Simulation summary

Compound; Symmetry; System; Functional; Remark; Oxygen-17 quadrupole coupling constant (QCC) [MHz]; Site spin magnetisation (Voronoi-cell integration) [electrons]
HfO2; Pca21; Ti on Hf's site next to Zr on Hf's site, charge -1, spin 1/2, about C1 symmetry, nucleus: O with 1 Ti at 2.03 Å, 1 Hf at 2.11 Å and 1 Zr at 2.11 Å, 2.03 Å from the atom with the most spin; r2SCAN on HSE06 geometries; the electron may be partly the host's own; 1.74; 0.009